Calculated properties

Crystal	Case	Functional	Remark	Bader charge of Ir (ground state) [e]	Bader charge of Ir (with the core hole, counting its charge) [e]	Range of the initial-state Ir 4f7/2 shifts over the like atoms (highest less lowest) [eV]
clean Ir(111)	surface Ir atom (bonded to 9 Ir, and to Cl of the adsorbate; level with the adsorbate-free surface's top heavy atom; one of 5 alike) beside reacted WCl6 (split into Cl5W (on Ir) and Cl (on Ir)), surface concentration Γ = 0.98 nm⁻²	r²SCAN on r²SCAN+rVV10 geometries	other products may be lower	0.05	-0.10	0.14